Ca3Ga3NbSi2O14 (space group P321)
functional: DFT-HSE06
electronic contribution to the dielectric constant: 3.21
refractive index (RI): 1.79
birefringence magnitude: 0.074
R (below E_g): 0.080
electronic polarisability: 28.6 Å³ per formula unit

HfSn(BO3)2 (space group R-3)
functional: DFT-HSE06
electronic contribution to the dielectric constant: 3.89
refractive index (RI): 1.97
birefringence magnitude: 0.088
R (below E_g): 0.107
electronic polarisability: 14.1 Å³ per formula unit